Simulation summary

Task: estimate the DFT-r2SCAN result for ZrCa$_6$O$_8$ in Fm-3m.
Answer: formation energy -3.33 eV atom⁻¹

Task: estimate the rVV10 result for Bi$_3$Y$_3$La$_3$TeSe$_2$ in Cm (remark: doubtful: it includes the strain energy of another functional's geometry).
Answer: formation energy -1.31 eV atom⁻¹

Q: What does BLYP give for Cu$_2$Y$_2$Te$_3$S in Cm?
A: The formation energy is -1.03 eV atom⁻¹.

Task: estimate the MACE-MPA-0 (machine-learned potential) result for GaAlY$_6$CN in F-43m.
Answer: formation energy -0.74 eV atom⁻¹